Simulation summary

Task: estimate the r2SCAN+rVV10 result for the 197Au Mössbauer spectrum of AuH3SBr3 [Pc].
Answer: Mössbauer quadrupole splitting of gold -1.75 mm/s, Vzz at the Au nucleus -16.5 ×10²¹ V/m² and ηQ(Au) 0.02

Task: estimate the r2SCAN meta-GGA result for the 193Ir Mössbauer spectrum of Ti2RhIr [Cmmm].
Answer: Mössbauer quadrupole splitting of iridium 0.91 mm/s, Vzz at the Ir nucleus 5.76 ×10²¹ V/m² and ηQ(Ir) 0.35

Q: What does r2SCAN+rVV10 give for the 193Ir Mössbauer spectrum of Nb3Ir2Se10 [P-1]?
A: The Mössbauer quadrupole splitting of iridium is 2.51 mm/s, the Vzz at the Ir nucleus is 15.9 ×10²¹ V/m² and the ηQ(Ir) is 0.40.

Q: What does r2SCAN meta-GGA give for the 197Au Mössbauer spectrum of Au2Al2Bi [I4/mmm]?
A: The Mössbauer quadrupole splitting of gold is -1.56 mm/s, the Vzz at the Au nucleus is -14.7 ×10²¹ V/m² and the ηQ(Au) is 0.00.

Q: What does r2SCAN meta-GGA give for the 193Ir Mössbauer spectrum of Ti4IrZn3 [P4/mmm]?
A: The Mössbauer quadrupole splitting of iridium is -0.04 mm/s, the Vzz at the Ir nucleus is -0.25 ×10²¹ V/m² and the ηQ(Ir) is 0.00.

Q: What does r2SCAN meta-GGA give for the 193Ir Mössbauer spectrum of TiNiIrZn [I-4m2]?
A: The Mössbauer quadrupole splitting of iridium is 0.83 mm/s, the Vzz at the Ir nucleus is 5.39 ×10²¹ V/m² and the ηQ(Ir) is 0.00.

Q: What does r2SCAN meta-GGA give for the 193Ir Mössbauer spectrum of NbMnIrGa [F-43m]?
A: The Mössbauer quadrupole splitting of iridium is 0.17 mm/s, the Vzz at the Ir nucleus is 1.13 ×10²¹ V/m² and the ηQ(Ir) is 0.00.

Q: What does r2SCAN meta-GGA give for the 193Ir Mössbauer spectrum of K2LiIrH6 [P-3m1]?
A: The Mössbauer quadrupole splitting of iridium is 0.12 mm/s, the Vzz at the Ir nucleus is 0.79 ×10²¹ V/m² and the ηQ(Ir) is 0.00.

Task: estimate the r2SCAN meta-GGA result for the 197Au Mössbauer spectrum of V2AuGa [P4/nmm].
Answer: Mössbauer quadrupole splitting of gold -0.62 mm/s, Vzz at the Au nucleus -5.86 ×10²¹ V/m² and ηQ(Au) 0.00

Q: What does r2SCAN meta-GGA give for the 193Ir Mössbauer spectrum of MgNbIr2 [I4/mmm]?
A: The Mössbauer quadrupole splitting of iridium is 1.23 mm/s, the Vzz at the Ir nucleus is 8.00 ×10²¹ V/m² and the ηQ(Ir) is 0.00.

Task: estimate the r2SCAN+rVV10 result for the 197Au Mössbauer spectrum of MnAuInTe3 [Cmcm].
Answer: Mössbauer quadrupole splitting of gold -2.76 mm/s, Vzz at the Au nucleus -25.9 ×10²¹ V/m² and ηQ(Au) 0.16

Task: estimate the r2SCAN+rVV10 result for the 193Ir Mössbauer spectrum of Rb2IrBrCl5 [I4mm].
Answer: Mössbauer quadrupole splitting of iridium 0.94 mm/s, Vzz at the Ir nucleus 6.13 ×10²¹ V/m² and ηQ(Ir) 0.00

Q: What does r2SCAN meta-GGA give for the 193Ir Mössbauer spectrum of La3Ir2Pd2Si4 [Immm]?
A: The Mössbauer quadrupole splitting of iridium is -0.09 mm/s, the Vzz at the Ir nucleus is -0.57 ×10²¹ V/m² and the ηQ(Ir) is 0.19.

Q: What does r2SCAN+rVV10 give for the 197Au Mössbauer spectrum of K2AuBr2Cl2 [Fmmm]?
A: The Mössbauer quadrupole splitting of gold is 2.28 mm/s, the Vzz at the Au nucleus is 21.4 ×10²¹ V/m² and the ηQ(Au) is 0.16.

Q: What does r2SCAN meta-GGA give for the 193Ir Mössbauer spectrum of BaIr2Al9 [P6/mmm]?
A: The Mössbauer quadrupole splitting of iridium is -1.55 mm/s, the Vzz at the Ir nucleus is -10.1 ×10²¹ V/m² and the ηQ(Ir) is 0.00.

Q: What does r2SCAN meta-GGA give for the 197Au Mössbauer spectrum of Ba8RhPt2Au [P2/m]?
A: The Mössbauer quadrupole splitting of gold is 1.37 mm/s, the Vzz at the Au nucleus is 12.8 ×10²¹ V/m² and the ηQ(Au) is 0.24.